Calculated properties

Cd4Cu2S5O in C2/m (at 10 GPa) was studied in v2-sregTM, where its density of states within about 0.4 eV of the Fermi energy equals 0.202 states/eV per atom.

Within LDA, triclinic AgSb$_2$Br$_{12}$ in P$\bar{1}$ (-1.2% (001) biaxial strain) is found to have a density of states within about 0.4 eV of the Fermi energy of 0.618 states/eV per atom.

trigonal In$_5$AlN$_3$As$_3$ in P3m1 (in the In$_5$AlN$_3$P$_3$ lattice) was studied in LDA, where its density of states within about 0.4 eV of the Fermi energy equals 0.090 states/eV per atom.

Within OFR2, orthorhombic In$_2$CuMnS$_4$ in Pmm2 is found to have a density of states within about 0.4 eV of the Fermi energy of 0.388 states/eV per atom, a spin polarisation near the Fermi level of -61.49 % and a largest single-site spin moment (m$_{max}$) of 3.968 μB.

Within r2SCAN, tetragonal ZrMnRh$_2$ in P4/mmm is found to have a density of states within about 0.4 eV of the Fermi energy of 0.323 states/eV per atom and a largest single-site spin moment (m$_{max}$) of 3.946 μB.

Within vdW-DF, monoclinic MoPt$_3$S$_8$ in C2/m is found to have a density of states within about 0.4 eV of the Fermi energy of 0.315 states/eV per atom.

Within HSE06+D3(BJ), orthorhombic ReTa3S6Se2 in Imm2 (+1.5% biaxial strain in the (010) plane) is found to have a density of states within about 0.4 eV of the Fermi energy of 0.290 states/eV per atom.

Within r2SCAN, orthorhombic Ba$_4$MgZn$_3$Ge$_4$ in Imm2 is found to have a density of states within about 0.4 eV of the Fermi energy of 0.247 states/eV per atom.

Within MGGAC, Y7Ir2Te2 in Imm2 (+1.5% biaxial strain in the (010) plane) is found to have a density of states within about 0.4 eV of the Fermi energy of 0.668 states/eV per atom.

BaIrRhO6 in P-31m was studied in LDA, where its density of states within about 0.4 eV of the Fermi energy equals 0.659 states/eV per atom and its largest single-site spin moment (m$_{max}$) equals 0.000 μB.

hexagonal NbW$_3$S$_4$Se$_4$ in P$\bar{6}$m2 (-3% biaxial strain parallel to (0001), zero out-of-plane strain) was studied in rev-vdW-DF2, where its density of states within about 0.4 eV of the Fermi energy equals 0.278 states/eV per atom, its E$_{strain}$ equals 29.02 meV atom⁻¹ and its average in-plane normal stress (+ tensile, − compressive) equals -7.918 GPa.

Within HSE06, tetragonal UCo$_2$Ni$_2$In in P$\bar{4}$m2 is found to have a density of states within about 0.4 eV of the Fermi energy of 0.536 states/eV per atom.

Within SOGGA11, Li2RuO3 in C2/c (C2 order with 56% unlike pairs) is found to have a density of states within about 0.4 eV of the Fermi energy of 0.533 states/eV per atom, a spin polarisation near the Fermi level of 5.45 % and a largest single-site spin moment (m$_{max}$) of 0.825 μB.

monoclinic Ni2Ru2MoTaSi6 in #8 was studied in vdW-DF, where its density of states within about 0.4 eV of the Fermi energy equals 0.422 states/eV per atom.

trigonal TiWS$_2$Se$_2$ in P$\bar{3}$m1 was studied in OFR2, where its density of states within about 0.4 eV of the Fermi energy equals 0.255 states/eV per atom.

rhombohedral PdPt$_3$Se$_8$ in R$\bar{3}$ (+2.4% (0001) biaxial strain) was studied in r2SCAN, where its density of states within about 0.4 eV of the Fermi energy equals 0.632 states/eV per atom, its E$_{strain}$ equals 9.663 meV atom⁻¹ and its average in-plane normal stress (+ tensile, − compressive) equals 3.078 GPa.